Computed values

[PBE+D3(BJ)] rhombohedral MgNSe3 (R-3), two-dimensional crystal, 1 layer (remark: doubtful: the gap is so narrow that the bands may be crossed or inverted): calculated smallest direct gap = 0.501 eV